Simulation summary

hybrid DFT (HSE06) run on LaAsTe (P4/nmm) finished: lowest ω_opt(Γ) (< 0 if imaginary) = -187.4 cm-1